Calculated properties

Calculations on ordered KTa$_{0.5}$Nb$_{0.5}$O$_{3}$ (#225) with PBEsol yield a G$_{Hill}$ of 123.8 GPa, an E$_{VRH}$ of 307.1 GPa, a single-crystal elastic constant C11 of 434.9 GPa, a single-crystal elastic constant C12 of 78.19 GPa, a single-crystal elastic constant C44 of 96.63 GPa and a Hill-averaged Poisson ratio of 0.240.
With Stillinger-Weber (force field), we obtain for the (110) surface of sphalerite (zinc sulphide) (15.1 Å thick layer) a surface formation energy of 1.2 J/m².
With PBE, we obtain for the (10-10) surface of wurtzite InSb (P63mc) (4.1 Å film) a surface formation energy of 0.3 J/m².
Calculations on Cd6TeSSe4 (Cm) with HSE06 (remark: doubtful: it includes the strain energy of another functional's geometry) yield a Cd$_{3}$SSe$_{2}$–Cd$_{3}$TeSe$_{2}$ mixing energy (Cmc21 endmembers as reference) of 2.678 meV/atom.
Calculations on Sb at the Ge position (SbGe) (site 3 of 4) in Ge$_{2}$Si (#2) (sublattice concentration 1/16) with PBE (remark: doubtful) yield a substitutional energy of 0.7 eV.
Calculations on CuSi$_{2}$N$_{3}$ (#36) with PBEsol yield a calculated electronic band gap of 2.6 eV.
Experiment gives bulk CsF (NaCl structure, Fm-3m) a band gap of 9.8 eV. Calculations on the (110) surface of rock-salt CsF (Fm-3m) (8.5 Å film) with RPBE yield a calculated electronic band gap of 4.1 eV.
Calculations on the (010) surface of AlBP2 (Cm) (5.0 Å film) with PBEsol yield a surface formation energy of 1.1 J/m².
In experiments on bulk KCl (rocksalt, Fm-3m), the band gap is 8.4 eV. Calculations on the (001) surface of rock-salt KCl (Fm-3m) (12.5 Å film) with PBE0@PBE yield a calculated minimum direct band gap of 7.029 eV.
With PBEsol, we obtain for the (100) surface of IrO2 (P42/mnm) (11.4 Å film) an electron work function of 6.2 eV.
Calculations on the ordered Hf$_{0.5}$Zr$_{0.5}$O$_{2}$(100) surface (#4) (15.3 Å thick layer) with SevenNet-l3i5 (machine-learned potential) yield a surface formation energy of 1.5 J/m².
Calculations on the MnP-type PdSn(001) surface (12.6 Å thick layer) with PBE (remark: doubtful: it includes the strain energy of another functional's geometry) yield a surface formation energy of 1.0 J/m².
With PET-OMAD-S (machine-learned potential), we obtain for the KAg$_{3}$Se$_{2}$(100) surface (#12) (22.6 Å thick layer) a surface formation energy of 0.5 J/m².
Measurements on Mg3Bi2 (P-3m1) find a formation enthalpy of -126.8 kJ/mol. Calculations on α-Mg3Bi2 (P-3m1) with revPBE+D3(BJ) yield an enthalpy of formation of -0.2 eV per atom.
Calculations on the (110) surface of CoAgAl2 (P4/mmm) (6.1 Å film) with PBEsol (remark: doubtful) yield a spin polarization near E$_{F}$ of -20.63 %.
Calculations on a neutral Ti vacancy in B19 TiPt (Pmma) (32-atom cell, Ti-rich) with r2SCAN yield an energy of formation of 2.3 eV.
Calculations on the anatase titania(100) surface (3.8 Å thick layer) with PBEsol yield a mean nearest-neighbour distance of 1.833 angstrom, a film thickness (nucleus to nucleus) of 2.161 angstrom and a shortest interatomic distance of 1.777 angstrom.
Calculations on MnCoSb$_{4}$ (#10) with SevenNet-l3i5 (machine-learned potential) yield an enthalpy of formation of -0.1 eV per atom.
Calculations on In at the Mo position (InMo) in TaMoS$_{2}$Se$_{2}$ (#187) (sublattice concentration 1/4) with PBE+D3(BJ) yield a substitutional energy of 4.1 eV.
Calculations on the (10-10) surface of Zr2NbN3 (P-3m1) (5.5 Å film) with PBEsol yield a mean nearest-neighbour distance of 2.075 angstrom, a film thickness (nucleus to nucleus) of 4.286 angstrom and a shortest interatomic distance of 1.949 angstrom.
Calculations on the wurtzite boron nitride(10-10) surface (13.2 Å thick layer) with PBEsol yield a mean nearest-neighbour distance of 1.518 angstrom, a film thickness (nucleus to nucleus) of 11.62 angstrom and a shortest interatomic distance of 1.390 angstrom.
With r²SCAN+D3(BJ), we obtain for Cl substituting for S (site 2 of 4) in W3MoS8 (P-6m2) (1 in 24) a lattice constant a of 3.168 angstrom, a c of 24.75 angstrom, a doped-site bond distance d$_{avg}$, averaged over the 3 nearest neighbours of 2.514 angstrom and a relative change in volume per atom of -0.115 %.
With MACE-MPA-0 (machine-learned potential), we obtain for a neutral vacancy on the O sublattice (VO) (site 1 of 2) in YSi$_{2}$TaO$_{8}$ (#119) (relative to the pure elements, supercell of 36 atoms) an energy of formation of 5.7 eV.
Calculations on CuAl5 (P2/m) with PBEsol yield a calculated electronic band gap of 0.0 eV.